Ga1 La1 Ni1 Rh1 Sb1 (space group P4/nmm, #129) by r²SCAN → density 8.30 g/cm³
Cr2 F2 O1 Se2 Sr2 (space group I4/mmm, #139) by r²SCAN → density 5.18 g/cm³
La3Mo2N6 (space group I4/mmm) by r²SCAN (remark: elastically unstable) → density 7.19 g/cm³
CeCd3 (space group Fm-3m) by r²SCAN → density 8.15 g/cm³
Hf2FeB2 (space group Cmmm) by r²SCAN → density 11.7 g/cm³
Pd8AlSe2 (space group C2/m) by r²SCAN → density 10 g/cm³
Ga1 Mg1 Pt4 Sc2 (space group R-3m, #166) by r²SCAN → density 12.2 g/cm³
O1 Pb1 (space group P6_3mc, #186) by r2SCAN+rVV10 → density 8.86 g/cm³; vs measured: O1 Pb1 (phase not stated): density = 9.53 g/cm³
Ta2Fe5AlB2 (space group P4/mbm) by r²SCAN → density 10.7 g/cm³
Co1 Ga2 La3 (space group C2/c, #15) by r²SCAN → density 6.52 g/cm³
Mo1 Se4 Te2 W2 (space group P3m1, #156) by r2SCAN+rVV10 → density 8.34 g/cm³
C12H15ClO3S (space group C2, #5) by r2SCAN+rVV10 → density 1.49 g/cm³
Sb1 Zn6 (space group P4/mmm, #123) by r²SCAN (remark: elastically unstable) → density 7.03 g/cm³
O3 Ru1 Sr1 (space group P6_3mc, #186) by r²SCAN (remark: elastically unstable) → density 5.74 g/cm³; vs measured: O3 Ru1 Sr1 (orthorhombic, Pnma): density = 6.484 g/cm³
Bi2CuTiS5 (space group Cmc21) by r2SCAN+rVV10 → density 6.23 g/cm³
Ba4In2O7 (space group Cmcm) by r2SCAN+rVV10 → density 6.10 g/cm³
Cr1 F1 Mo1 O4 (space group P4/nmm, #129) by r2SCAN+U → density 4.18 g/cm³
Mo1 Ni2 Pt9 (space group P4/mmm, #123) by r²SCAN → density 18.6 g/cm³
Ga6 In1 Mg1 (space group P4/mmm, #123) by r²SCAN → density 6.09 g/cm³
Ba3 F1 Sb2 (space group Cmcm, #63) by r2SCAN+rVV10 → density 5.43 g/cm³
Ga1 Ni1 Rh1 Zn1 (space group F-43m, #216) by r²SCAN (remark: elastically unstable) → density 9.75 g/cm³
Nb2 O6 Sn1 (space group R3, #146) by r²SCAN → density 5.31 g/cm³
Al6 Cu5 (space group Immm, #71) by r²SCAN → density 5.31 g/cm³
Ca2Au4Ga3Bi (space group P-4m2) by r²SCAN → density 9.69 g/cm³